DFT results

Task: estimate the RPBE result for Sr2HfNbO6 (space group P21/c).
Answer: density of states within about 0.4 eV of the Fermi level 0.250 states/eV per atom

Q: What does PBEsol give for a neutral ruthenium-on-cobalt antisite defect (RuCo) in Mo2RuCo (space group P4/mmm) (32-atom simulation cell)?
A: The density of states within about 0.4 eV of the Fermi level is 0.920 states/eV per atom.

Task: estimate the PBEsol result for a neutral yttrium monovacancy (VY) in Y2BiO2 (space group I4/mmm) (25-atom supercell, -0.75% in-plane biaxial strain, (001)-oriented in the ordered crystal's frame).
Answer: density of states within about 0.4 eV of the Fermi level 0.227 states/eV per atom

Q: What does LDA (VWN) give for substitutional lead on the nickel site (PbNi) in CdI2-type nickel ditelluride (on 1 of 9 sublattice sites)?
A: The density of states within about 0.4 eV of the Fermi level is 0.577 states/eV per atom.

Task: estimate the r²SCAN result for CaAu5 (space group F-43m).
Answer: density of states within about 0.4 eV of the Fermi level 0.307 states/eV per atom

Q: What does r²SCAN give for BaFe2Al9 (space group P6/mmm)?
A: The density of states within about 0.4 eV of the Fermi level is 0.572 states/eV per atom.

Task: estimate the PBEsol result for substitutional boron on the carbon site (BC) (site 1 of 2) in Ta6C2N (space group P312) (on 1 of 6 sublattice sites).
Answer: density of states within about 0.4 eV of the Fermi level 0.350 states/eV per atom

Q: What does r²SCAN give for Zr10SiAsSb6 (space group P-31m)?
A: The density of states within about 0.4 eV of the Fermi level is 0.455 states/eV per atom.